Computed values

Formula; Case; Method; Remark; IR intensity per cell with the field normal to the surface [km/mol]
low-cristobalite SiO2(101) (single-silanol coverage: 4.9 nm⁻²); "band of the Si-O stretch of O bonded to Hf and Si (mixed with the Hf-O stretch of O bonded to Hf and Si; one mode per cell) at the reacting site after the step O-Hf(NEtMe)(OH)2* + H2O → O-Hf(OH)3* + HNEtMe (earlier: Hf(NEtMe)4 binds at O-H and loses NEtMe as HNEtMe, then H2O replaces the grafted group's NEtMe with OH, releasing HNEtMe (twice)), 1.6 nm² cell"; r²SCAN+rVV10; "not checked against measurements; the product may have lower forms"; 340